DFT results

| crystal | system | functional | remark | result |
|---|---|---|---|---|
| a-In-Ga-O (cation ratio In:Ga = 2:1) | In atom (bonded to 6 O at 2.06 to 2.37 Å) (the lower in coupling of 2 such), defect-free, melt-quenched sample 4 | LAK on r2SCAN geometries | such values missed their lab check, which had only other elements; a learned potential made the glass | quadrupole coupling C_Q of ¹¹⁵In -185 MHz |
| a-In-Zn-O (cation ratio In:Zn = 1:2) | In atom (bonded to 5 O; 2.78 Å from the defect) at interstitial H (charge -1; as H on metal; nearest metals Zn at 1.6 Å, Zn at 1.7 Å, In at 2.8 Å, Zn at 2.8 Å and Zn at 3.3 Å) | r2SCAN | such values missed their lab check, which had only other elements; a learned potential made the glass; usually not the lowest form at this charge | quadrupole coupling C_Q of ¹¹⁵In 269 MHz; field-gradient asymmetry η 0.86 |
| a-In-Zn-O (cation ratio In:Zn = 2:1) | In atom (bonded to 5 O; to 4 O without the defect; 3.17 Å from the defect) at an O vacancy (charge +2; the missing O was bonded to 2 In and 1 Zn; nearest metals In at 2.1 Å, Zn at 2.4 Å, In at 3.0 Å, Zn at 3.0 Å and In at 3.2 Å) | HSE06 on r2SCAN geometries | such values missed their lab check, which had only other elements; a learned potential made the glass; includes a lasting rearrangement of the glass | quadrupole coupling C_Q of ¹¹⁵In -296 MHz |
| amorphous In-Ga-Zn-O (In:Ga:Zn = 5:1:3) | In atom (bonded to 5 O and 1 H; to 5 O without the defect; 1.96 Å from the defect) at interstitial H (charge -1; as H on metal; nearest metals In at 2.0 Å, In at 2.0 Å, Zn at 2.6 Å, Zn at 3.0 Å and Ga at 3.2 Å) | r2SCAN | such values missed their lab check, which had only other elements; a learned potential made the glass; usually not the lowest form at this charge | quadrupole coupling C_Q of ¹¹⁵In 155 MHz; field-gradient asymmetry η 0.85 |